Computed values

Calculations on Sr2Ir4Ge3Sb (space group P-4m2) with r2SCAN yield a magnitude of CQ(Sb) of 196 MHz and a maximum antimony nuclear quadrupole resonance (NQR) frequency of 58.7 MHz.
Calculations on trigonal Ca2 Cl9 Cs3 In1 (space group P-3m1) with r2SCAN+rVV10 yield a net magnetic moment μ of 0.00 μ_B/atom.
Calculations on AgCuF5 (space group P-1) with HSE06 yield a theoretical minimum direct band gap of 2.15 eV.
Calculations on orthorhombic Cu1 Ga1 Pd4 (space group Cmmm) with r2SCAN yield a cell volume per atom of 14.1 Å³ per atom.
Calculations on tetragonal Al1 Sc1 Zr2 (space group I4/mmm) with r2SCAN yield a ρλ along the worst axis of 26.6 ×10⁻¹⁶ Ω m².
With r2SCAN+rVV10, we obtain for tetragonal Cd2 Ga1 Na1 Te4 (space group I-42m) a ΔE_hull of 27 meV/atom, a cohesive energy per atom of 2.69 eV/atom, a ρ_calc of 5.04 g/cm³ and a formation enthalpy with spin-orbit coupling of -0.578 eV/atom.
With r2SCAN+U, we obtain for trigonal In1 Mo1 O4 (space group P-3m1) a second-order elastic constant C11 of 90.2 GPa, a second-order elastic constant C12 of 46.8 GPa, a second-order elastic constant C13 of 21.0 GPa, a second-order elastic constant C33 of 38.6 GPa, a second-order elastic constant C44 of 12.9 GPa and a second-order elastic constant C14 of 2.7 GPa.
Calculations on monoclinic Cl4 K1 Tl2 (space group C2/m) with r2SCAN+rVV10 yield an electric field gradient Vzz at K of -1.69 ×10²¹ V/m², a (Vxx − Vyy)/Vzz at the K site of 0.16, a magnitude of CQ(K) of 2.46 MHz and a maximum potassium nuclear quadrupole resonance (NQR) frequency of 1.24 MHz.